Calculations on Pt2Ni3Al5 (P2/m) (+2.4% uniaxial strain along [001]) with mBEEF yield a density of states within about 0.2 eV of the Fermi level of 0.343 states/eV per atom.

With r²SCAN, we obtain for rhombohedral potassium indium titanium chloride (KIn$_2$TiCl$_6$) (R3, #146) (-1% strain applied along the [1$\bar{1}$00] axis) a density of states within about 0.2 eV of the Fermi level of 0.496 states/eV per atom, a spin polarisation near the Fermi level of 100 % and a largest spin moment on one atom of 0.911 μB.

Calculations on rhombohedral Ti-Co-Cu-Al compound Ti$_2$CoCuAl$_4$ (R$\bar{3}$m, #166) with LDA yield a density of states within about 0.2 eV of the Fermi level of 0.834 states/eV per atom.

Calculations on VTiTaB3 (Imm2) (on the lattice of VTiTaC3) with MS2 yield a density of states within about 0.2 eV of the Fermi level of 0.243 states/eV per atom.

Calculations on trigonal S2 Te4 Ti3 (P3m1, #156) with BEEF-vdW yield a density of states within about 0.2 eV of the Fermi level of 0.469 states/eV per atom.

Calculations on Zr4GaSi (I422) with r²SCAN+SOC yield a density of states within about 0.2 eV of the Fermi level of 0.702 states/eV per atom.

With WC, we obtain for Au7Co (Fm-3m) (on the lattice of Ir7Co) a density of states within about 0.2 eV of the Fermi level of 0.828 states/eV per atom, a spin polarisation near the Fermi level of -63.38 % and a largest spin moment on one atom of 1.279 μB.

Calculations on tetragonal Ba2 N4 Sb1 V1 (P4mm, #99) with r²SCAN yield a density of states within about 0.2 eV of the Fermi level of 0.248 states/eV per atom.

With WC, we obtain for In2ZnSiO4 (C2/m) a density of states within about 0.2 eV of the Fermi level of 0.034 states/eV per atom.

With PBEsol, we obtain for tetragonal erbium palladium arsenide (ErPdAs$_2$) (P4/nmm, #129) (remark: not the ground state) a density of states within about 0.2 eV of the Fermi level of 2.301 states/eV per atom, a spin polarisation near the Fermi level of -71.21 % and a largest spin moment on one atom of 2.542 μB.

Calculations on orthorhombic Ti-Ta-Re compound TiTaRe$_3$ (Fmm2, #42) with PBEsol yield a density of states within about 0.2 eV of the Fermi level of 0.623 states/eV per atom.

With PBEsol, we obtain for tetragonal strontium calcium cadmium oxide (SrCaCd$_2$O$_4$) (I4/mmm, #139) (with the lattice vectors of SrCaCu$_2$O$_4$) a density of states within about 0.2 eV of the Fermi level of 0.131 states/eV per atom.

With HSEsol, we obtain for tetragonal Sc-Ru-Co compound Sc$_4$RuCo (I422, #97) (under an applied pressure of 4 GPa) a density of states within about 0.2 eV of the Fermi level of 0.659 states/eV per atom, a shear modulus (Hill average) of 20.98 GPa, a Young's modulus (Hill average) of 59.39 GPa, an elastic constant C11 of 185.2 GPa, an elastic constant C12 of 113.9 GPa and an elastic constant C13 of 58.31 GPa.

With r²SCAN+SOC, we obtain for tetragonal ordered Hf$_{0.2}$Zr$_{0.8}$Zn (P4/mmm, #123) (-1.6% strain applied along the [100] axis) a density of states within about 0.2 eV of the Fermi level of 0.252 states/eV per atom.

Calculations on MgAuAg (I4mm) with PBEsol+U yield a density of states within about 0.2 eV of the Fermi level of 0.297 states/eV per atom and a mean Fermi velocity of 11.66 10⁵ m/s.

With r²SCAN+D3(BJ), we obtain for triclinic Cl1 Cu1 I1 (P$\bar{1}$, #2) (+0.75% strain applied along the [100] axis) a density of states within about 0.2 eV of the Fermi level of 0.556 states/eV per atom, an energy relative to the unstrained cell of -0.002 meV/atom and a uniaxial stress, positive in tension of 0.090 GPa.

Calculations on Ni2SSe2 (R-3m) (at 6 GPa) with HSEsol yield a density of states within about 0.2 eV of the Fermi level of 0.432 states/eV per atom.

Calculations on orthorhombic Pt-Ag-Cu compound Pt$_3$AgCu$_4$ (Pmm2, #25) (-2% strain applied along the [010] axis) with optB88-vdW yield a density of states within about 0.2 eV of the Fermi level of 0.469 states/eV per atom.

Calculations on tetragonal Cr-Co-Pt compound CrCoPt$_2$ (P4/mmm, #123) (+3% isotropic strain within the (001) plane) with r²SCAN+SOC yield a density of states within about 0.2 eV of the Fermi level of 1.150 states/eV per atom, a largest spin moment on one atom of 3.019 μB and a largest orbital moment on one atom, in size of 0.068 μB.

With r²SCAN+SOC, we obtain for trigonal Y-Zn-Ga compound Y$_3$Zn$_2$Ga (P$\bar{3}$m1, #164) (+1.6% isotropic strain within the (0001) plane) a density of states within about 0.2 eV of the Fermi level of 0.736 states/eV per atom, an energy relative to the unstrained cell of 5.634 meV/atom and a mean in-plane stress, positive in tension of 2.413 GPa.

Calculations on AsS (P63/mmc) with rev-vdW-DF2 yield a density of states within about 0.2 eV of the Fermi level of 0.470 states/eV per atom, a mean Fermi velocity of 8.746 10⁵ m/s and an energy relative to the C2/c structure of 347.7 meV/atom.

Calculations on trigonal Hg2 Pb1 Se2 Te1 (P3m1, #156) with SCAN+rVV10 yield a density of states within about 0.2 eV of the Fermi level of 0.236 states/eV per atom.

With vdW-DF-cx+SOC, we obtain for tetragonal Mn-Fe-Ga compound MnFe$_3$Ga$_4$ (P4/mmm, #123) a density of states within about 0.2 eV of the Fermi level of 0.985 states/eV per atom, a largest spin moment on one atom of 2.193 μB and a largest orbital moment on one atom, in size of 0.040 μB.

Calculations on rhombohedral tungsten carbide (W$_4$C$_3$) (R$\bar{3}$m, #166) with r²SCAN yield a density of states within about 0.2 eV of the Fermi level of 0.456 states/eV per atom, a shear modulus (Hill average) of 140.6 GPa, a Young's modulus (Hill average) of 369.9 GPa, an elastic constant C11 of 505.4 GPa, an elastic constant C12 of 164.7 GPa and an elastic constant C13 of 292.6 GPa.

With LDA (VWN), we obtain for AuAgPd2In (R3m) a density of states within about 0.2 eV of the Fermi level of 0.435 states/eV per atom.

With rev-vdW-DF2, we obtain for trigonal Se1 Sn2 Te5 Zr1 (P3m1, #156) a density of states within about 0.2 eV of the Fermi level of 0.426 states/eV per atom.

Calculations on A15 V3Au (Pm-3n) (-1% uniaxial strain along [001]) with SCAN yield a density of states within about 0.2 eV of the Fermi level of 1.536 states/eV per atom.

With PBEsol+SOC, we obtain for rhombohedral iron cobalt silicide (Fe$_3$CoSi$_4$) (R3, #146) a density of states within about 0.2 eV of the Fermi level of 0.814 states/eV per atom, a largest spin moment on one atom of 0.503 μB and a largest orbital moment on one atom, in size of 0.013 μB.

Calculations on trigonal titanium cobalt silicide (TiCo$_2$Si$_6$) (P$\bar{3}$m1, #164) with revTPSS yield a density of states within about 0.2 eV of the Fermi level of 0.352 states/eV per atom.

Calculations on monoclinic zirconium sulfide (Zr$_2$S$_3$) (C2/m, #12) with TM yield a density of states within about 0.2 eV of the Fermi level of 0.483 states/eV per atom.

Calculations on orthorhombic Ti-Nb-Mo compound TiNbMo$_5$ (Fmm2, #42) with rev-vdW-DF2 yield a density of states within about 0.2 eV of the Fermi level of 0.798 states/eV per atom.

Calculations on monoclinic yttrium manganese gallium boride (Y$_2$Mn$_2$Ga$_2$B) (C2/m, #12) with PBEsol yield a density of states within about 0.2 eV of the Fermi level of 0.603 states/eV per atom.